Computed values

r2SCAN predicts that a Ga atom (bonded to 4 O; 2.65 Å from the defect) at an O vacancy (charge +2; the missing O was bonded to 2 Ga and 1 Zn; nearest metals Zn at 1.7 Å, Ga at 2.6 Å, Ga at 2.8 Å, Ga at 3.6 Å and Ga at 3.7 Å) in underdense amorphous InGaZnO4 of density 5.24 g/cm³ (remark: not checked against measurements; a learned potential made the glass; includes a lasting rearrangement of the glass; without the cell's charged background, about 0.2 eV higher per unit of positive charge; with the core hole its sign may differ) has an initial-state Ga 1s core-level shift (CLS) from the mean Ga binding energy in the defect-free film of 0.11 eV and a ΔE_B(Ga 1s, initial state) with respect to the same site in the defect-free cell of 0.25 eV. r2SCAN gives a Ga atom (bonded to 4 O; to 5 O without the defect; 3.83 Å from the defect) at interstitial H (charge -1; as a hydroxyl; nearest metals Ga at 2.5 Å, In at 2.6 Å, Ga at 2.7 Å, In at 2.7 Å and In at 3.5 Å) in amorphous In-Ga oxide (In:Ga = 1:2) (remark: not checked against measurements; a learned potential made the glass; metals trap two of the electrons, and in HSE06 such forms are almost never as stable as charge +1; includes a lasting rearrangement of the glass; without the cell's charged background, about 0.2 eV higher per unit of positive charge; with the core hole its sign may differ) an initial-state Ga 1s core-level shift (CLS) from the mean Ga binding energy in the defect-free film of -0.03 eV and a ΔE_B(Ga 1s, initial state) with respect to the same site in the defect-free cell of -0.14 eV. r2SCAN gives a Ga atom (bonded to 4 O and 1 H; to 5 O without the defect; 1.92 Å from the defect) at an O vacancy holding two H (charge +2; as one H on metal and a hydroxyl; the missing O was bonded to 4 Ga; nearest metals Ga at 1.8 Å, Ga at 2.1 Å, Ga at 2.2 Å, Ga at 2.4 Å and Ga at 3.3 Å) in amorphous form of Ga2O3 (remark: not checked against measurements; a learned potential made the glass; without the cell's charged background, about 0.2 eV higher per unit of positive charge; with the core hole its sign may differ) an initial-state Ga 1s core-level shift (CLS) from the mean Ga binding energy in the defect-free film of 0.27 eV and a ΔE_B(Ga 1s, initial state) with respect to the same site in the defect-free cell of 0.34 eV. r2SCAN predicts that a Ga atom (bonded to 4 O; 2.71 Å from the defect) at interstitial H (charge -1; as H on metal; nearest metals In at 1.8 Å, Ga at 2.2 Å, Ga at 2.7 Å, Zn at 3.1 Å and In at 3.1 Å) in amorphous phase of In-Ga-Zn-O with 1:2:1 cation stoichiometry (remark: not checked against measurements; a learned potential made the glass; usually not the lowest form at this charge; without the cell's charged background, about 0.2 eV higher per unit of positive charge; with the core hole its sign may differ) has an initial-state Ga 1s core-level shift (CLS) from the mean Ga binding energy in the defect-free film of 0.13 eV and a ΔE_B(Ga 1s, initial state) with respect to the same site in the defect-free cell of -0.19 eV. r2SCAN gives a Ga atom (neighbours O at 1.83, 1.86 and 1.92 Å; H at 1.55 Å; nearest metal Zn at 2.95 Å; 1.55 Å from the defect) at interstitial H (charge -1; as H on metal; nearest metals Ga at 1.6 Å, Ga at 2.9 Å, Ga at 3.1 Å, In at 3.2 Å and In at 3.2 Å) in amorphous phase of In-Ga-Zn-O with 1:4:1 cation stoichiometry (remark: not checked against measurements; a learned potential made the glass; usually not the lowest form at this charge; includes a lasting rearrangement of the glass; without the cell's charged background, about 0.2 eV higher per unit of positive charge; with the core hole its sign may differ) an initial-state Ga 1s core-level shift (CLS) from the mean Ga binding energy in the defect-free film of -0.31 eV and a ΔE_B(Ga 1s, initial state) with respect to the same site in the defect-free cell of -0.55 eV. r2SCAN predicts that a Ga atom (neighbours O at 1.85, 1.86 and 1.88 Å; H at 1.70 Å; nearest metal Ga at 3.14 Å; 1.7 Å from the defect) at an O vacancy holding one H (charge +1; as H on metal; the missing O was bonded to 2 Ga and 1 Zn; nearest metals Ga at 1.8 Å, Ga at 2.1 Å, Ga at 3.2 Å, Zn at 3.4 Å and Zn at 3.4 Å) in amorphous In-Ga-Zn oxide (In:Ga:Zn = 1:1:2) (remark: not checked against measurements; a learned potential made the glass; includes a lasting rearrangement of the glass; without the cell's charged background, about 0.2 eV higher per unit of positive charge; with the core hole its sign may differ) has an initial-state Ga 1s core-level shift (CLS) from the mean Ga binding energy in the defect-free film of 0.76 eV and a ΔE_B(Ga 1s, initial state) with respect to the same site in the defect-free cell of 0.56 eV. r2SCAN predicts that a Ga atom (bonded to 4 O; 2.43 Å from the defect) at interstitial H (charge -1; as a hydroxyl; nearest metals Ga at 2.4 Å, Zn at 2.5 Å, Zn at 2.5 Å, Zn at 2.7 Å and Ga at 2.7 Å) in amorphous phase of In-Ga-Zn-O with 1:3:2 cation stoichiometry (remark: not checked against measurements; a learned potential made the glass; metals trap two of the electrons, and in HSE06 such forms are almost never as stable as charge +1; includes a lasting rearrangement of the glass; without the cell's charged background, about 0.2 eV higher per unit of positive charge; with the core hole its sign may differ) has an initial-state Ga 1s core-level shift (CLS) from the mean Ga binding energy in the defect-free film of 0.31 eV and a ΔE_B(Ga 1s, initial state) with respect to the same site in the defect-free cell of 0.43 eV.